Computed values

Within r2SCAN+rVV10, cadmium telluromolybdate [P-42_1m] is found to have a K0 of 68 GPa. Cu4P3Se4 [P-1] was studied in r²SCAN, where its K0 equals 41 GPa.